| Compound | Symmetry | Method | Remark | Energy relative to the Cm structure [meV/atom] |
|---|---|---|---|---|
| SiC | P-6m2 | PET-OMat-S (machine-learned potential) | - | 567.4 |
| MgZnO2 | P3m1 | PBE | doubtful: it includes the strain energy of another functional's geometry | -1.71 |
| SiSn | Fm-3m | GFN1-xTB (tight binding) | - | -46.68 |
| ZnSiO3 | Ibam | LDA | doubtful: it includes the strain energy of another functional's geometry | -196.8 |